Computed values

Crystal & Space group & Theory & Energy of mixing from Ti3Cu and Ti3Ni in the P4/mmm structure [meV/atom] \\
\hline
Ti$_6$CuNi & P4/mmm, no. 123 & RPA@r2SCAN & 6.938 \\